Calculations on Ti2NiRhSb2 (space group R3m) with DFT-r2SCAN yield a V/N of 18.2 Å³ per atom. Calculations on SnAg2Mg2 (space group No. 127) with DFT-r2SCAN yield a V/N of 20.0 Å³ per atom. With DFT-r2SCAN, we obtain for ZnScLa2 (space group No. 44) a V/N of 28.3 Å³ per atom. With r2SCAN+U, we obtain for TcNiF6 (space group No. 148) a V/N of 12.7 Å³ per atom. Calculations on FeNi8Si2 (space group Immm) with DFT-r2SCAN yield a V/N of 10.9 Å³ per atom. With DFT-r2SCAN, we obtain for CuCa4P3 (space group No. 194) a V/N of 23.4 Å³ per atom. With DFT-r2SCAN, we obtain for AgSb (space group P-1) a V/N of 24.1 Å³ per atom. With r2SCAN+rVV10, we obtain for Rb4PoSe (space group No. 123) a V/N of 47.9 Å³ per atom. With DFT-r2SCAN, we obtain for SnPtMg2 (space group No. 194) a V/N of 19.5 Å³ per atom. Calculations on Au2Ta4CN (space group No. 164) with DFT-r2SCAN yield a V/N of 14.6 Å³ per atom. With DFT-r2SCAN, we obtain for Ag3Ba5 (space group No. 140) a V/N of 41.3 Å³ per atom. Calculations on LuAgRb2F6 (space group No. 87) with DFT-r2SCAN yield a V/N of 18.1 Å³ per atom. Calculations on In3Ca4Ge4 (space group No. 12) with DFT-r2SCAN yield a V/N of 24.4 Å³ per atom. With DFT-r2SCAN, we obtain for Al3NiMg (space group No. 11) a V/N of 16.2 Å³ per atom. With DFT-r2SCAN, we obtain for ZnAu4Ag5 (space group No. 2) a V/N of 17.0 Å³ per atom. With DFT-r2SCAN, we obtain for BiZn2Sr6 (space group No. 71) a V/N of 38.6 Å³ per atom. With r2SCAN+U+rVV10, we obtain for NiCl2F2 (space group No. 127) a V/N of 16.8 Å³ per atom. With DFT-r2SCAN, we obtain for AuAg3La4 (space group No. 6) a V/N of 28.4 Å³ per atom. Calculations on C16H14N4O4 (space group No. 2) with r2SCAN+rVV10 yield a V/N of 9.0 Å³ per atom. With r2SCAN+rVV10, we obtain for ScRbGeTe3 (space group No. 11) a V/N of 34.0 Å³ per atom. With DFT-r2SCAN, we obtain for AuPd5Y2 (space group No. 139) a V/N of 17.4 Å³ per atom. With DFT-r2SCAN, we obtain for Y6AuSe5 (space group C2/m) a V/N of 24.5 Å³ per atom. With DFT-r2SCAN, we obtain for RhNiMg2 (space group No. 225) a V/N of 14.2 Å³ per atom. Calculations on Ag5RhY6 (space group No. 65) with DFT-r2SCAN yield a V/N of 23.1 Å³ per atom.